1. MgPb2SnSe4 (P-1), neutral Se vacancy (next to 1 Mg, 3 Pb and 2 Sn), 32-atom cell: DFT-HSE06 mean outward NN displacement Δr around the defect -0.089 Å, maximum host-atom displacement 0.366 Å
2. Cu4I3Cl (P-43m), neutral I vacancy, 32-atom cell: DFT-r2SCAN (remark: doubtful: a reported test of magnetic order or of stability may not show what is said of it) mean outward NN displacement Δr around the defect 2.065 Å, maximum host-atom displacement 2.071 Å